DFT results

Task: estimate the r2SCAN result for Cs$_2$Na$_2$HgP$_2$ (space group R-3m) (remark: without LO-TO splitting).
Answer: top optical phonon 337 cm-1

Q: What does rVV10 give for Nb$_3$Te$_2$ (space group I4/mmm) (-1% biaxial strain in the (001) plane) (remark: without LO-TO splitting)?
A: The top optical phonon is 253 cm-1.

Q: What does HSE06 give for CsRb$_2$MnO$_4$ (space group I-4) (remark: without LO-TO splitting)?
A: The top optical phonon is 818 cm-1.

Q: What does r2SCAN give for HgGa$_2$S$_2$Se$_2$ (space group C2) (at 1 GPa) (remark: without LO-TO splitting)?
A: The top optical phonon is 353 cm-1.

Task: estimate the PET-MAD-S 1.6 (machine-learned potential) result for Zr2GeC (space group R-3m) (remark: without LO-TO splitting).
Answer: top optical phonon 573 cm-1

Task: estimate the HSE06 result for HfNbZnIn (space group P4mm) (remark: without LO-TO splitting).
Answer: top optical phonon 220 cm-1

Task: estimate the HSE12 result for YZnGa (space group P6$_3$mc) (remark: without LO-TO splitting).
Answer: top optical phonon 216 cm-1

Q: What does LDA give for SrTiN$_2$ (space group R-3m) (remark: without LO-TO splitting)?
A: The top optical phonon is 638 cm-1.

Task: estimate the PET-MAD-S 1.6 (machine-learned potential) result for Al$_2$B$_4$As$_3$Sb$_3$ (space group P3m1) (on the lattice of Ga2B4As3Sb3) (remark: without LO-TO splitting).
Answer: top optical phonon 654 cm-1

Q: What does HSE06 give for Sr$_2$SnSiGe (space group Pm) (remark: without LO-TO splitting)?
A: The top optical phonon is 350 cm-1.

Q: What does rVV10 give for rubidium hexachlorozirconate (space group R-3) (+3.6% biaxial strain in the (11-20) plane, other dimensions held) (remark: without LO-TO splitting)?
A: The top optical phonon is 312 cm-1.

Task: estimate the r2SCAN+D3(BJ) result for H4SnNCl3 (space group R3) (at 3 GPa) (remark: without LO-TO splitting).
Answer: top optical phonon 3421 cm-1

Task: estimate the HISS result for RaNaSF (space group P4/nmm) (remark: without LO-TO splitting).
Answer: top optical phonon 317 cm-1

Q: What does PBEsol give for rhombohedral lanthanum aluminum oxide (-4.5% biaxial strain in the (0001) plane, other dimensions held) (remark: without LO-TO splitting)?
A: The top optical phonon is 871 cm-1.

Task: estimate the PBEsol result for IrCoCu2Al4 (space group Cmm2) (remark: without LO-TO splitting).
Answer: top optical phonon 518 cm-1

Q: What does PBEsol give for Ca$_4$Pd$_4$ZnCd (space group C2/m) (remark: without LO-TO splitting)?
A: The top optical phonon is 219 cm-1.